Simulation summary

- Si(100)-(2×1), with one Cl on each dimer atom, S atom (in O2S; bonded to 2 O, and to Si of the surface) of reacted SO2 (inserted into a surface Si-Si bond), coverage 0.85 per nm²: HSE06 ΔSCF on r2SCAN+rVV10 geometries (remark: not checked against measurements; other products may be lower; less sure, as electrons probably drifted into a level that the hole pulls down) S 2p3/2 core-level shift with respect to S bound to 2 O atoms in gaseous SO2 -3.86 eV
- hydroxylated monoclinic HfO2(-111), with 2.3 terminal OH and 2.3 bridging OH per nm², S atom (in CH3O3S; bonded to 3 O and C) of reacted MeSO3H (split into CH3O3S (on Hf) and H (on O)), coverage 0.76 per nm²: PBEsol ΔSCF on r2SCAN+rVV10 geometries (remark: not checked against measurements; other products may be lower) shift in sulfur 2p3/2 binding energy from that of sulfur bonded to 3 O and C in methanesulphonic acid vapour -1.51 eV
- Ru(0001) (clean surface), S atom (in C4H4S; bonded to C, and to 2 Ru of the surface) of reacted thiophene (rearranged), coverage 0.99 per nm²: PBEsol ΔSCF on r2SCAN+rVV10 geometries (remark: not checked against measurements; other products may be lower) core-level S 2p3/2 binding-energy shift (relative to S bonded to 2 C in gaseous thiophene, after adding the adsorbate-free surface's work function) -2.23 eV
- amorphous SiO2 with a surface Si-CH3 density of 4.1 nm⁻², S atom (in a molecule with no bond to the surface; bonded to 3 O and C) of intact adsorbed MeSO3H, coverage 0.69 per nm²: r2SCAN ΔSCF on r2SCAN+rVV10 geometries (remark: not checked against measurements; one small patch, and a learned potential made the glass) shift in sulfur 2p3/2 binding energy from that of sulfur bonded to 3 O and C in methanesulphonic acid vapour -1.61 eV, initial-state part of the S 2p3/2 shift (relative to S bonded to 3 O and C in gaseous MeSO3H) -0.63 eV, final-state (screening) part of the S 2p3/2 shift (relative to S bonded to 3 O and C in gaseous MeSO3H) -0.98 eV
- bare RuAl(110), S atom (in OS; bonded to O, and to 2 Ru of the surface) of reacted SOCl2 (split into OS (on Al and Ru) and 2 × Cl (on Al and Ru)), coverage 1.00 per nm²: RPBE ΔSCF on r2SCAN+rVV10 geometries (remark: not checked against measurements; other products may be lower) S 2p3/2 binding energy shift vs. gaseous SOCl2 (reference S bonded to O and 2 Cl) after adding the work function of the surface without the adsorbate -6.45 eV